Computed values

We ran PBEsol+DMFT on the (11-20) surface of CoAl (P3m1) (5.3 Å film) and found that its calculated band gap is 0.0 eV. Experimentally, bulk CoAl (Pm-3m) has a band gap of 0 eV (metallic, no gap).

When a nanosheet of In$_2$ZrSe$_3$ (P2$_1$/m) (2-layer slab) is calculated with HLE17, the calculated band gap is 0.2 eV.

When the ScAuGa(11$\bar{2}$0) surface (P6$_3$/mmc) (8.8 Å thick film) is calculated with HSE06, the calculated band gap is 0.0 eV.

We ran PBEsol on Sr$_6$SeTe$_5$ (C2/m) and found that its calculated band gap is 1.6 eV.

We ran r²SCAN on ordered Cd$_{0.2}$Zn$_{0.8}$S$_{0.4}$Te$_{0.6}$ (R3m) and found that its calculated band gap is 0.9 eV.

We ran r2SCAN+rVV10 on the Fr$_2$WOCl$_5$(100) surface (I4mm) (14.3 Å thick film) and found that its calculated band gap is 0.0 eV.

When the GaI$_2$(100) surface (C2) (20.6 Å thick film) is calculated with HSE12s, the calculated band gap is 3.4 eV.

When the tetragonal Heusler FeRh$_2$Sn(100) surface (4.1 Å thick film) is calculated with PBEsol+SOC, the calculated band gap is 0.0 eV.

We ran r²SCAN on the (100) surface of Hf4Se (I-42d) (8.2 Å film) and found that its calculated band gap is 0.0 eV.

We ran PBEsol on the (001) surface of IrNiSi (P4/nmm) (11.9 Å film) and found that its calculated band gap is 0.0 eV.

When the hcp Ag(10$\bar{1}$1) surface (8.8 Å thick film) is calculated with HSE06, the calculated band gap is 0.0 eV. When bulk Ag (phase not stated) is measured, the band gap is 0 eV (a metal, no gap).

We ran r2SCAN+rVV10 on the ordered LaPd$_2$In$_{0.5}$Al$_{0.5}$(10$\bar{1}$0) surface (P$\bar{3}$m1) (11.7 Å thick film) and found that its calculated band gap is 0.0 eV.